## vanadium ditelluride (space group Pnnm)
r2SCAN meta-GGA results
remark: not the ground state; doubtful: it includes the strain energy of another functional's geometry
ΔE_f: -0.4 eV atom⁻¹

## silver oxide (space group Imma)
GAM results
remark: doubtful: it relaxed to a cell whose proportions differ from the given one's by over 8%
ΔE_f: 0.0 eV atom⁻¹
measured: Ag2O (Pn-3m): formation enthalpy = -31.05 kJ/mol (298.15 K)

## V2TiHfGe2 (space group Cmcm)
r2SCAN meta-GGA results
ΔE_f: -0.6 eV atom⁻¹

## C10H10AuN2Se8 (space group P-1)
DFT-LDA results
remark: doubtful: it includes the strain energy of another functional's geometry
ΔE_f: 0.1 eV atom⁻¹

## WNi4 (space group I4/m)
HSE06 hybrid DFT results
ΔE_f: 0.1 eV atom⁻¹

## Al2PtRu2IrMn2 (space group P-4m2)
DFT-LDA results
remark: doubtful: it includes the strain energy of another functional's geometry
ΔE_f: -0.4 eV atom⁻¹

## L12 Fe3Ga (space group Pm-3m)
HSE06 hybrid DFT results
remark: doubtful: it includes the strain energy of another functional's geometry
ΔE_f: -0.1 eV atom⁻¹

## Al5As4P (space group I-4)
PET-OMAD-S (machine-learned potential) results
ΔE_f: -0.5 eV atom⁻¹

## TiSeHBr (space group R3m)
r²SCAN+D3(BJ) results
ΔE_f: -1.1 eV atom⁻¹

## Co2InAsP (space group Fmm2)
GGA-PBEsol results
ΔE_f: -0.2 eV atom⁻¹

## CdGdAsO (space group P4/nmm)
GGA-PBEsol results
ΔE_f: -1.8 eV atom⁻¹

## RbAlBiH (space group R3m)
GGA-PBEsol results
ΔE_f: -0.2 eV atom⁻¹